DFT results

compound  space group  system  method  remark  ΔEf [eV]
Ni31Si12  P321  neutral Ni vacancy (site 2 of 8), 43-atom cell, Si-rich  LAK  doubtful: it includes the strain energy of another functional's geometry  0.5
tetragonal Ag1 La1 Y1 Zn1  P4mm  neutral native Ag interstitial (Ag_i), relative to the pure elements, supercell of 32 atoms  DFT-PBEsol  -  1.2
tetragonal Fe1 O6 Sb2  P42/mnm  neutral Fe vacancy (V_Fe), relative to the pure elements, supercell of 36 atoms  r2SCAN+rVV10  doubtful: it includes the strain energy of another functional's geometry  2.9
cubic Ag4 Bi1 Sb1  F-43m  neutral antisite Ag on the Sb sublattice (Ag_Sb), relative to the pure elements, supercell of 48 atoms  mBEEF  doubtful: it includes the strain energy of another functional's geometry  -0.4
triclinic As1 Au1 S4  P-1  neutral antisite Au on the S sublattice (Au_S) (site 3 of 4), relative to the pure elements, supercell of 36 atoms  MACE-MPA-0 (machine-learned potential)  doubtful: it includes the strain energy of another functional's geometry  0.2
tetragonal Ca2 Co1 Sn8  P4/mmm  neutral Sn vacancy (V_Sn) (site 2 of 3), relative to the pure elements, supercell of 33 atoms  PET-OMAD-S (machine-learned potential)  -  0.4
triclinic I10 Ru1 Y6  P-1  neutral Ar in an interstitial position (Ar_i), relative to the pure elements, supercell of 34 atoms  rMS-RPBEl  doubtful: it includes the strain energy of another functional's geometry  1.5
AgBiW2O8  I-4  neutral H interstitial, 24-atom cell, from the pure elements  DFT-PBEsol  doubtful: the cell isn't fully relaxed  1.2
Zr2GaN  P63/mmc  neutral Ga interstitial, 32-atom cell, from the pure elements  DFT-PBEsol  doubtful  0.0
orthorhombic Ag1 Mg3 Rh1  Cmcm  neutral Mg vacancy (V_Mg) (next to 2 Ag, 9 Mg and 3 Rh), relative to the pure elements, supercell of 30 atoms  DFT (r2SCAN)  -  1.8
triclinic Hg2 Se2 Te5 Zn5  P1  neutral native Hg interstitial (Hg_i), relative to the pure elements, supercell of 28 atoms  MACE-MPA-0 (machine-learned potential)  -  1.6
trigonal Pd13 Tl9  P-3m1  neutral Pd vacancy (V_Pd) (site 1 of 4), 44-atom host supercell, Tl-rich regime  PET-OMAD-S (machine-learned potential)  -  0.8
Sc2Ga2Al  P4/mbm  neutral Ga vacancy, 30-atom cell, from the pure elements  hybrid DFT (HSE06)  doubtful: it includes the strain energy of another functional's geometry  1.7
trigonal C2 Cs1 Pt1 Rb1  P3m1  neutral native C interstitial (C_i), relative to the pure elements, supercell of 30 atoms  OFR2  doubtful: it includes the strain energy of another functional's geometry  2.6
Sc4RhNi2  R-3m  neutral Sc vacancy (11-fold site), 28-atom cell, from the pure elements  r2SCAN+rVV10  -  1.9
tetragonal Cu1 Pt1 Zr4  P4/mmm  neutral Zr vacancy (V_Zr) (14-fold site), relative to the pure elements, supercell of 24 atoms  DFT-PBEsol  -  3.2
tetragonal Pt5 Si2 Y2  P4/mmm  neutral Y vacancy (V_Y) (12-fold site), relative to the pure elements, supercell of 36 atoms  r2SCAN-L  doubtful: it includes the strain energy of another functional's geometry  4.5
orthorhombic Ag11 Cu1 Sb1 Sn3  Pmm2  neutral antisite Sb on the Ag sublattice (Sb_Ag) (site 5 of 6), relative to the pure elements, supercell of 32 atoms  DFT (r2SCAN)  -  1.2
triclinic Ge7 Si5 Sn2  P1  neutral antisite Ge on the Si sublattice (Ge_Si) (site 1 of 5), relative to the pure elements, supercell of 28 atoms  hybrid DFT (HSE06)  doubtful: it includes the strain energy of another functional's geometry  0.0
AlB3P4  R3m  neutral B-on-P antisite (site 3 of 4), 32-atom cell, from the pure elements  DFT (LDA)  doubtful: it includes the strain energy of another functional's geometry  1.1
rhombohedral As3 P1 Sc8 Te3  R-3m  neutral Sc vacancy (V_Sc) (5-fold site), relative to the pure elements, supercell of 30 atoms  DFT (r2SCAN)  -  2.2
SrBiNO5  P1  neutral O vacancy (site 6 of 6), 32-atom cell, from the pure elements  hybrid DFT (HSE06)  -  1.3
monoclinic Al5 Ga1 N8 Sc2  Cm  neutral native Ga interstitial (Ga_i), relative to the pure elements, supercell of 32 atoms  DFT (r2SCAN)  -  8.1
tetragonal Au4 Hf2 Sn4 Zr1  I-42m  neutral antisite Zr on the Sn sublattice (Zr_Sn) (site 1 of 2), relative to the pure elements, supercell of 33 atoms  DFT-PBEsol  -  2.3